Calculated properties

crystal & symmetry & system & theory & result \\
\hline
PbAl2SnO6 & P4/mmm & - & mBEEF & density of electronic states g(E) within roughly 0.2 eV on either side of the Fermi level 0.186 states/eV per atom \\
NbW$_3$Mo & Fmm2, No. 42 & at 4 GPa & r²SCAN & density of electronic states g(E) within roughly 0.2 eV on either side of the Fermi level 0.411 states/eV per atom \\
WHfTe$_4$ & Cm, No. 8 & on the lattice of WVTe4 & HSE06 & density of electronic states g(E) within roughly 0.2 eV on either side of the Fermi level 0.453 states/eV per atom \\
La$_2$Au$_6$Al & P$\bar{3}$m1, No. 164 & +1.6% uniaxial strain along [0001] & HSE06 & density of electronic states g(E) within roughly 0.2 eV on either side of the Fermi level 0.371 states/eV per atom; σ$_{uniaxial}$ (tensile > 0) 0.961 GPa \\